Computed values

We ran PBEsol+DMFT on a vanadium-on-Mn substitution in Mn$_{2}$Ga$_{5}$ [P4/mbm, No. 127] (1 of 12 replaced) and found that its largest local d moment surviving at long times in the paramagnet is 2.257 μB and its largest unscreened (instantaneous) d-shell local moment is 2.777 μB.
We ran PET-MAD-S 1.6 (machine-learned potential) on Hf2Zr4GaSb2 [Amm2] and found that its Voigt–Reuss–Hill shear modulus is 50.04 GPa, its VRH-averaged elastic modulus E is 129.7 GPa, its highest zone-center phonon frequency of the computed cell is 256.0 cm^-1, its ΔH$_{mix}$ relative to Hf$_{6}$GaSb$_{2}$ (P-62m) and Zr$_{6}$GaSb$_{2}$ (P-62m) is -31.27 meV/atom, its Voigt-Reuss-Hill Poisson ratio ν$_{VRH}$ is 0.296 and its longitudinal acoustic velocity (polycrystalline average) is 4.449 km/s.
When a Sn-on-In substitution (next to 1 As and 5 Sb) in In$_{7}$As$_{3}$Sb$_{4}$ [C2/m, No. 12] (1 of 21 replaced) is calculated with HSE06, the energy of substitution is 0.1 eV.
We ran r2SCAN+rVV10 on the neutral Sb vacancy (4-fold site) in CaNiSb$_{2}$ [P4/nmm, No. 129] (32-atom supercell, referenced to the pure elements) and found that its defect formation enthalpy ΔH$_{f}$ is 3.0 eV.
We ran PBEsol+DMFT on a Sc-on-La substitution in orthorhombic LaTiO$_{3}$ (1 of 8 replaced) and found that its largest local d moment surviving at long times in the paramagnet is 0.527 μB and its largest unscreened (instantaneous) d-shell local moment is 1.352 μB.
We ran vdW-DF2 on Ti$_{3}$Zn$_{2}$O [P4$_{1}$32, No. 213] (remark: doubtful: it includes the strain energy of another functional's geometry) and found that its formation energy per atom is -1.0 eV per atom.
We ran HSE06 on a Rh-on-Sn substitution in L12 Ni$_{3}$Sn [Pm-3m, No. 221] (1 of 8 replaced) and found that its D(E) averaged from about 0.4 eV below to about 0.4 eV above E$_{F}$ is 0.592 states/eV per atom.
When chalcopyrite AgAlS2 [I-42d] is calculated with TASK, the theoretical largest energy gap near the Fermi level is 3.576 eV and the theoretical E$_{gap}$ (HOMO-LUMO) is 3.576 eV. As measured, it has a band gap of 3.13 eV (chalcopyrite).
We ran HSE06 on a Cr-on-Nb substitution in double perovskite Sr$_{2}$AlNbO$_{6}$ (1 of 4 replaced) and found that its energy of substitution is 5.9 eV.
When the Sb$_{5}$Se$_{8}$(001) surface [F-43m, No. 216] (11.7 Å thick) is calculated with r2SCAN, the surface energy is 0.1 J/m2.
When a Si-on-Sn substitution (site 3 of 3) in Ru$_{5}$Sn$_{7}$ [I4mm, No. 107] (1 of 21 replaced) is calculated with PBEsol, the energy of substitution is -0.1 eV.
We ran PBEsol on a P-on-Se substitution in Ba$_{4}$BiSe$_{2}$ [I4$_{1}$/amd, No. 141] (1 of 8 replaced) and found that its D(E) averaged from about 0.4 eV below to about 0.4 eV above E$_{F}$ is 0.620 states/eV per atom.